First-principles data

Q: What does r2SCAN give for InScN2 in #141 (+1.5% (001) biaxial strain, out-of-plane dimension fixed)?
A: The average nearest-neighbor distance is 2.259 Å, the shortest Sc nearest-neighbour distance is 2.235 Å and the largest Sc–ligand distance in the first coordination shell is 2.337 Å.

Q: What does r2SCAN give for CdMg2Se2Te in #36 (-3% strain along [100], no Poisson relaxation)?
A: The average nearest-neighbor distance is 2.601 Å, the shortest Mg nearest-neighbour distance is 2.551 Å and the largest Mg–ligand distance in the first coordination shell is 2.758 Å.

Task: estimate the r2SCAN result for Sc2GeSe in #166 (at the lattice parameters of Sc2GeS).
Answer: average nearest-neighbor distance 2.671 Å and average distance from the Se site to its 6 nearest neighbors 2.731 Å

Q: What does PBEsol give for PbSn2Ta9 in #12 (-3.6% (100) biaxial strain, out-of-plane dimension fixed)?
A: The average nearest-neighbor distance is 2.781 Å, the shortest Pb nearest-neighbour distance is 2.837 Å and the largest Pb–ligand distance in the first coordination shell is 3.093 Å.